formula, space group, functional, shear elastic modulus [GPa], E [GPa]
KLaFe2Co2As4, P-4m2, r2SCAN, 30, 75
BiInHf2O8, P2, r2SCAN, 65, 172
LuFeB2, Pnma, r2SCAN, 132, 307
Mn2Fe3Si5, P4/mnc, r2SCAN, 68, 176
Zr2N2Po, P21/m, r2SCAN+rVV10, 34, 91
ScInSe2, P63/mmc, r2SCAN+rVV10, 29, 72
Ni2SnSe3, P21, r2SCAN, 46, 115
Li2SnV2O6, Pnma, r2SCAN+U, 77, 191
Y3Si2, Cmmm, r2SCAN, 56, 133
Zr6As5N2H2, R-3m, r2SCAN+D4, 48, 121
MgMo3F20, P21/c, r2SCAN+U+rVV10, 8, 21
Co5Si, Pmmn, r2SCAN, 71, 189
Hf12Si13, Pmmn, r2SCAN, 103, 253
Hg2CdZnS4, P2221, r2SCAN, 19, 52
KBa2Ta2VO9, P-3m1, r2SCAN, 90, 230
Ca4Y2WO8F4, P-1, r2SCAN+rVV10, 59, 151
Bi2Pt3Te4, P-3m1, r2SCAN+D4, 30, 76
Sr8NiFe6RhO24, Pm-3m, r2SCAN, 93, 234
CuNO3, R-3c, r2SCAN, 21, 58
InPaO3, Pm-3m, r2SCAN, 56, 149
PbCd14Te16, P-42m, r2SCAN+rVV10, 13, 35
SiTeSe, Cc, r2SCAN+rVV10, 14, 36
ZrZnGa22As24, Imm2, r2SCAN, 42, 106
FeNi2Zn, P4/mmm, r2SCAN, 64, 172